First-principles data

* H-terminated Ge(100)-(2×1) (one H per dimer atom), recoil ejection of GeH from the surface, GeH group with 3 Ge–Ge bonds to the solid and its Ge at 1.45 Å below the outermost atom, launched as a whole with 8.04 eV along the outward normal, 1.28 nm² surface cell, T = 0 K, single trajectory: r2SCAN molecular dynamics kinetic energy of the GeH along the normal (at 121.57 fs) 1.38 eV, kinetic energy of the GeH along the normal (at 149.39 fs) 1.09 eV, kinetic energy of the GeH along the normal (at 181.88 fs) 0.82 eV